Computed values

With HSE06, we obtain for the oxygen vacancy with an added nitrogen atom near the interface of amorphous SiO₂ deposited on β-Ga₂O₃(2̄01) (distance into β-Ga₂O₃ from interface 1: 1.0 Å) (remark: one site in one model; a metastable level; this method missed its lab check) a (0/-1) charge transition level above the VBM of β-Ga₂O₃ of 1.65 eV.